Simulation summary

r²SCAN run on Ru2Al3 in I4/mmm, off-center Cl on Ru's site finished: ΔV_rel, 245-site supercell = 12.0 Å³, nearest defect atom–Al distance = 2.37 Å, displacement of the Cl defect atom from its site center = 0.68 Å, Bader charge of the Cl defect atom = -1.18 e